{"formula": "alpha-Al2O3", "sg": "R-3c, #167", "case": "Ga–Cu defect pair (Ga_Al–Cu_i), charge state +1", "xc": "r2SCAN meta-GGA", "remark": "such values missed their lab check, which had only other elements", "Al 2p E_B(defective) − E_B(pristine) in the initial-state picture for an atom 0.2 Å from the defect centre [eV]": 0.60, "Al 2p E_B(defective) − E_B(pristine) in the initial-state picture for an atom 4.6 Å from the defect centre [eV]": 0.58}